TaNbC2 (P4/nmm), Mo substituting for Nb, 1 in 8; GAM; D(E) averaged from about 0.4 eV below to about 0.4 eV above E_F: 0.345 states/eV per atom
Co3FeSi4 (R3); r²SCAN; D(E) averaged from about 0.4 eV below to about 0.4 eV above E_F: 0.417 states/eV per atom; spin polarisation near the Fermi level: -41.62 %; maximum local spin moment: 0.832 μ_B